DFT results

formula	space group	case	theory	result
TiIrO4	-	(100) film, about 10 Å thick ({110} on the underlying tetragonal axes)	PBE	mean density of states in a window of roughly ±0.2 eV centred on E_F 0.612 states/eV per atom
Li2Au5	C2/m	-	PBEsol	mean density of states in a window of roughly ±0.2 eV centred on E_F 0.279 states/eV per atom
ZrVNi4	C2/m	(100) surface, 11.7 Å film	LDA	mean density of states in a window of roughly ±0.2 eV centred on E_F 0.795 states/eV per atom
lautite (CuAsS)	Pnma	(001) surface, 8.1 Å film	rSCAN	mean density of states in a window of roughly ±0.2 eV centred on E_F 0.524 states/eV per atom
ordered CoGa0.5Al0.5	P4/mmm	(110) surface, t_film = 6.0 Å	LDA	mean density of states in a window of roughly ±0.2 eV centred on E_F 0.880 states/eV per atom
WGeSi	I4mm	-	PBE	mean density of states in a window of roughly ±0.2 eV centred on E_F 0.169 states/eV per atom; average band velocity magnitude at E_F 4.901 10⁵ m/s
B2 NiAl	Pm-3m	(110) surface, 8.1 Å film	PBE	mean density of states in a window of roughly ±0.2 eV centred on E_F 0.512 states/eV per atom
HfWN2	P-6m2	(11-20) surface, t_film = 7.3 Å	PBEsol	mean density of states in a window of roughly ±0.2 eV centred on E_F 0.555 states/eV per atom